r2SCAN on r2SCAN+rVV10 geometries run on surface-hydroxylated (0001) α-Al2O3 (areal density of bridging OH = 15.3 nm⁻²), surface O atom (bonded to H and 2 Al, and to Ta of the adsorbate; donating 2 H bonds to O; 0.2 Å above the adsorbate-free surface's top heavy atom) beside intact adsorbed Ta(NtBu)(NMe2)3, coverage 0.73 × 10¹⁴ cm⁻² finished: Bader charge of O (ground state) = -1.50 e, Bader charge of O (with the core hole, counting its charge) = -0.93 e
PBEsol on HSE06 geometries run on o-hafnium dioxide in No. 29, O_i-Zr_Hf, charge -1, spin 1/2, about C1 symmetry, nucleus: Hf with 8 O at 2.06 to 2.48 Å, 2.1 Å from the atom with the most spin (remark: this charge is never the stable one; the electron may be partly the host's own) finished: net spin on the atom (in its Voronoi cell) = -0.008 electrons
r2SCAN+rVV10 with HSE06 band edges run on α-bismuth triselenide, point defect Mn_Bi (remark: this method missed its lab check) finished: lowest stable charge = -1 e
r2SCAN+rVV10 run on tetragonal (P42/nmc) phase of HfO2 doped with Tb on 18.8% of cation sites, with 4.69% of the O sites vacant for charge compensation, zero pressure, one Hf26Tb6O61 SQS (remark: not checked against measurements; the tetragonal cell is distorted, and is tetragonal only on average; nearer to cubic than to tetragonal) finished: mean optical permittivity = 4.62
r2SCAN+rVV10 run on pristine Mo(110), band of the rock of CH3 bonded to three Mo (mixed with the torsion of CH3 bonded to three Mo; the lower in wavenumber of 2 such; one mode per cell) at the reacting site after the step AlMe2(OiPr) → AlMe(OiPr)* + Me*, cell area 1.1 nm² (remark: not checked against measurements; the product may have lower forms) finished: infrared intensity (per cell, field normal to the surface) = 0.0 km/mol
r2SCAN on HSE06 geometries run on ZB indium(III) phosphide, Va_P-Se_P, charge +1, spin 1/2, about C1 symmetry, nucleus: P with 4 In at 2.54 to 2.57 Å, 6.46 Å from the atom with the most spin (remark: this charge is never the stable one) finished: net spin on the atom (in its Voronoi cell) = 0.064 electrons
HSE run on hafnium orthosilicate in No. 141, Y_Hf-La_Hf, charge 0, spin 1, about C1 symmetry, nucleus: Hf with 8 O at 2.03 to 2.29 Å, 2.09 Å from the atom with the most spin (remark: the defect's images may have set the spin's place; the isotropic part lacks core polarization) finished: isotropic ¹⁷⁷Hf hyperfine coupling a = -8.95 MHz, axial ¹⁷⁷Hf hyperfine coupling b (A∥ = a + 2b) = -0.30 MHz
GGA-PBEsol run on (Zn, Si)-codoped w-Al0.67Sc0.33N with Zn on 2.08% and Si on 2.08% of cation sites, no applied stress, one quasirandom Al30Sc16SiZnN48 supercell, single-domain homogeneous reversal by way of the h-BN-type structure (remark: not checked against measurements) finished: switching barrier = 58.0 meV per formula unit, energy of the reversed state relative to the start, with the dopants left in place = 7.2 meV per formula unit, spontaneous polarization (half the charge switched along c) = 109.5 μC/cm²
GGA-PBEsol run on BeCu in No. 221, under (112)[-1-11] shear, all other stress components relaxed (remark: the same calculation in r2SCAN missed its lab check) finished: ideal shear strength (first peak of the true stress) = 4.77 GPa
HSE06 on r2SCAN geometries run on a-In-Ga-O (cation ratio In:Ga = 1:5), O atom (bonded to 2 In and 1 Ga; to 3 In and 1 Ga without the defect; 3.63 Å from the defect) at interstitial H (charge +1; as a hydroxyl; nearest metals Ga at 2.3 Å, In at 2.6 Å, Ga at 2.7 Å, In at 2.9 Å and In at 2.9 Å) (remark: such values missed their lab check; a learned potential made the glass) finished: quadrupole coupling C_Q of ¹⁷O = 4.96 MHz
binary-encounter-Bethe (BEB) theory on Hartree-Fock orbitals with an ωB97M-V threshold run on gaseous P(NEt2)2(OH), name: bis(diethylamino)(hydroxy)phosphine (remark: not checked against measurements) finished: total electron-impact ionization cross section at 8 eV = 0.163 Å², total electron-impact ionization cross section at 10 eV = 0.694 Å², total electron-impact ionization cross section at 12 eV = 1.49 Å², total electron-impact ionization cross section at 15 eV = 3.64 Å², total electron-impact ionization cross section at 20 eV = 9.87 Å², total electron-impact ionization cross section at 30 eV = 19.7 Å²
r2SCAN on r2SCAN+rVV10 geometries run on clean β-Ga2O3(010) surface, Cl atom (bonded to Ga of the surface; accepting an H bond from O) of reacted HCl (split into Cl (on Ga) and H (on O)), coverage 0.73 × 10¹⁴ cm⁻² (remark: the surface is metastable, as it has a lower form; other products may be lower) finished: Bader charge of Cl (ground state) = -0.57 e, Bader charge of Cl (with the core hole, counting its charge) = 0.12 e, adsorbate's gain of Bader electrons with the core hole (which overstates the charge transfer) = 0.31
a mean-field microkinetic model on r2SCAN+rVV10//rev-vdW-DF2 (worse than guessing on published processes) run on Co2(CO)8/SiH4 thermal ALD of CoSi2 (Co2(CO)8 dosed first) on Si-terminated CoSi2(111), doses: 10 Pa for 2 s then 100 Pa for 10 s, with 5 s purges (remark: this model missed its lab check; growth from the precursor alone may be false; the model has no sink for the precursor's carbon, so any that stays limits growth; unlimited, CVD-like growth from an endless supply of gas, with solid C favoured) finished: net Co growth per cycle (400 °C) = 2600 atoms/nm², net Si growth per cycle (400 °C) = 5200 atoms/nm²
r2SCAN ΔSCF on r2SCAN+rVV10 geometries run on TiSi2(001) (Strukturbericht C54, clean surface), surface Si atom (bonded to Si and 4 Ti, and to Ti of the adsorbate; level with the adsorbate-free surface's top heavy atom; one of 2 alike) beside intact adsorbed TiI4, coverage 0.64 × 10¹⁴ cm⁻² (remark: its lab check passed, but had no case like this; the thin slab distorts; the surface is metastable, as it has a lower form; partly dissociated, with a bond stretched by over 18%) finished: core-level Si 2p3/2 binding energy (from the Fermi level, calibrated to one measured line) = 99.06 eV, core-level Si 2p3/2 binding-energy shift (relative to the substrate's own line) = 0.08 eV, initial-state part of the Si 2p3/2 shift (relative to the substrate's own line) = 0.10 eV, final-state (screening) part of the Si 2p3/2 shift (relative to the substrate's own line) = -0.02 eV
GGA-PBEsol run on perovskite cell of 8 BaTiO3 units with co-substitution of 1 Ti by Mg and 2 Ba by La, single-domain Cm phase, lowest-energy configuration sampled, clamped at its stress-free lattice, 0 K, pseudocubic axes ordered a ≤ b ≤ c (remark: the same calculation in r2SCAN+rVV10 missed its lab check; a very soft mode makes the permittivity uncertain along one axis; functionals disagree on whether it's polar; the cell is polar, so this may be a frozen ferroelectric's response) finished: mean static permittivity = 211, static permittivity along a = 520, static permittivity along b = 55.8, static permittivity along c = 55.8
LAK ΔSCF on r2SCAN geometries run on amorphous In-Ga-Zn-O (In:Ga:Zn = 10:1:1), O atom (neighbours Ga at 1.98 Å (which has 4 O), In at 2.10 Å (5 O), Zn at 2.11 Å (4 O); 2.47 Å from the defect) at an O vacancy holding one H (charge +1; as H on metal; the missing O was bonded to 1 In, 1 Ga and 1 Zn; nearest metals Ga at 1.8 Å, Zn at 2.0 Å, In at 2.2 Å, In at 3.3 Å and In at 3.7 Å) (remark: not checked against measurements; a learned potential made the glass; the structure isn't a minimum in HSE06; without the cell's charged background, about 0.2 eV higher per unit of positive charge) finished: core-level O 1s binding-energy shift (relative to its element's mean in the defect-free film) = 0.01 eV